Simulation summary

Within PBE, Zr₃SrBa₂O₉ in #25 is found to have an electron effective mass of 0.52 m_0. Within PBE, Li8GeO6 in R-3 (on the lattice of Li8SnO6) is found to have an electron effective mass of 0.57 m_0.